MgFe$_2$Cl$_8$ (C2/m, No. 12) / HSE / sizes of the largest moments within atomic spheres (Fe) 3.90 μB / sizes of the largest moments within atomic spheres (Cl) 0.20 μB
Sr$_2$InTaO$_6$ (C2/m, No. 12) / r²SCAN / quadrupole coupling size (In) 23.8 MHz / highest NQR line (In) 3.89 MHz / field gradient Vzz (Ta) 3.06 ×10²¹ V/m² / field gradient's asymmetry (Ta) 0.82 / quadrupole coupling size (Ta) 234 MHz / highest NQR line (Ta) 46.6 MHz
Cu$_2$In$_2$Se$_3$S (C2, No. 5) / r²SCAN / shear modulus 24.4 GPa / Young's modulus 65.0 GPa / Poisson ratio 0.33 / density 5.49 g/cm³ / hydrostatic bulk modulus 64.1 GPa / universal anisotropy index 0.98
YCoGa (Pnma, No. 62) / r²SCAN / elastic constant (C11) 143 GPa / elastic constant (C12) 36.8 GPa / elastic constant (C13) 50.9 GPa / elastic constant (C22) 175 GPa / elastic constant (C23) 62.5 GPa / elastic constant (C33) 111 GPa
Eu$_2$SeBr$_2$ (P$\bar{3}$m1, No. 164) / r2SCAN+rVV10 / field gradient Vzz (Eu) 2.32 ×10²¹ V/m² / field gradient's asymmetry (Eu) 0.00 / quadrupole coupling size (Eu) 50.7 MHz / highest NQR line (Eu) 15.2 MHz / field gradient Vzz (Se) -1.31 ×10²¹ V/m² / field gradient's asymmetry (Se) 0.00
Mn3CrO8 (P63mc) / r2SCAN+U / electron density of states mass 6.9 m_e / effective density of conduction states at 300 K 4.5e+20 per cm³ / distance to the next conduction band of its spin 0.00 eV / distance to the conduction bottom of the other spin 1.49 eV / hole mass 5.3 m_e / hole density of states mass 7.3 m_e
BaIn$_2$Bi (Cmcm, No. 63) / r2SCAN+rVV10 / field gradient Vzz (Ba) -0.84 ×10²¹ V/m² / field gradient's asymmetry (Ba) 0.20 / quadrupole coupling size (Ba) 4.80 MHz / highest NQR line (Ba) 2.42 MHz / field gradient Vzz (Bi) -66.9 ×10²¹ V/m² / field gradient's asymmetry (Bi) 0.40
YbRu$_3$B$_2$ (P6/mmm, No. 191) / r²SCAN / shear modulus 99.8 GPa / Young's modulus 261 GPa / Poisson ratio 0.31 / density 10.6 g/cm³ / hydrostatic bulk modulus 228 GPa / universal anisotropy index 0.41
W$_2$Fe$_3$Al$_2$ (R3m, No. 160) / r²SCAN / calculated least direct gap with spin-orbit coupling 0.08 eV
K$_3$CeAc$_2$Se$_6$ (C2/m, No. 12) / r2SCAN+rVV10 / energy above hull 3 meV/atom / cohesive energy 4.65 eV/atom / density 4.97 g/cm³ / formation energy with spin-orbit coupling -2.068 eV/atom
BaCaPt$_2$Zn$_2$ (P$\bar{3}$m1, No. 164) / r²SCAN / calculated band gap 0.00 eV
HfTa$_5$Nb$_6$ (Immm, No. 71) / r²SCAN / volume 18.3 Å³/atom
Ag2RhF8 (C2/m) / HSE / sizes of the largest moments within atomic spheres (Rh) 0.63 μB / sizes of the largest moments within atomic spheres (Ag) 0.60 μB / sizes of the largest moments within atomic spheres (F) 0.13 μB
SrTiNi$_2$ (P4/mmm, No. 123) / r²SCAN / permittivity at 633 nm (ε1) -6.2 / permittivity at 633 nm (ε2) 18
Na3PO3S (R3c) / r2SCAN + SOC / valence spin splitting 5 meV / conduction spin splitting 0.00 meV
Mn6FeIr (P4/mmm) / r²SCAN / site moments (Fe) 2.60 μB / site moments (Ir) 0.20 μB